a learned potential, on a structure that the potential relaxed and DFT didn't run on N1 Re2 Tc2 (space group R-3m, #166) finished: volume of the MLFF-optimized structure without DFT optimization = 12.49 Å³/atom, E_f (MLIP energy and geometry, not DFT-relaxed) = -0.037 eV/atom, ΔE_MLIP vs. competing phases (MLIP-relaxed, not DFT-relaxed) = 62 meV atom⁻¹
a learned potential, on a structure that the potential relaxed and DFT didn't run on In1 Y1 Zr1 (space group I4/mmm, #139) finished: volume of the MLFF-optimized structure without DFT optimization = 25.90 Å³/atom, E_f (MLIP energy and geometry, not DFT-relaxed) = -0.385 eV/atom, ΔE_MLIP vs. competing phases (MLIP-relaxed, not DFT-relaxed) = 58 meV atom⁻¹